{"formula": "bare Cu(100)", "case": "ordered monolayer of the carboxylic acid C19H38O2 (R-COOH → RCOO* + ½ H2, R = octadecyl), 3.94 molecules per nm², 1 per cell", "xc": "r2SCAN+rVV10 on rev-vdW-DF2 geometries", "remark": "not checked against measurements", "average reaction energy per adsorbate (uncoated surface and gas as reference, negative = favourable) [eV]": -2.73, "bare-substrate work function [eV]": 4.66}